DFT results

LaOs2GeSi (I4mm) | r2SCAN+rVV10 | La EFG V_zz -20.14 10²¹ V/m² | η_Q(La) 0.00 | highest ¹³⁹La NQR frequency 21.49 MHz
Ru4LaCaSi4 (#123) | r2SCAN+rVV10 | La EFG V_zz -21.11 10²¹ V/m² | η_Q(La) 0.00 | highest ¹³⁹La NQR frequency 22.54 MHz | ¹³⁹La QCC 105.17 MHz
Be4Ir4LaCa (#123) | r2SCAN+rVV10 | La EFG V_zz -23.52 10²¹ V/m² | η_Q(La) 0.00 | highest ¹³⁹La NQR frequency 25.10 MHz | ¹³⁹La QCC 117.14 MHz
SnYLa3Se3 (#221), element: La | r2SCAN+rVV10 | La EFG V_zz -11.26 10²¹ V/m² | η_Q(La) 0.00 | ¹³⁹La QCC 56.10 MHz | highest ¹³⁹La NQR frequency 12.02 MHz
La4NTe4 (#215), element: La | r2SCAN+rVV10 | La EFG V_zz -18.84 10²¹ V/m² | η_Q(La) 0.00 | ¹³⁹La QCC 93.83 MHz | highest ¹³⁹La NQR frequency 20.11 MHz
La4OTe4 (#215), element: La | r2SCAN+rVV10 | La EFG V_zz -14.48 10²¹ V/m² | η_Q(La) 0.00 | ¹³⁹La QCC 72.13 MHz | highest ¹³⁹La NQR frequency 15.46 MHz
Fe2LaGe2 (#139), element: La | LDA | La EFG V_zz -17.29 10²¹ V/m² | η_Q(La) 0.00 | ¹³⁹La QCC 86.14 MHz | highest ¹³⁹La NQR frequency 18.46 MHz
LaSbTe (#129), element: La | r2SCAN+rVV10 | La EFG V_zz 2.60 10²¹ V/m² | η_Q(La) 0.00 | ¹³⁹La QCC 12.93 MHz | highest ¹³⁹La NQR frequency 2.77 MHz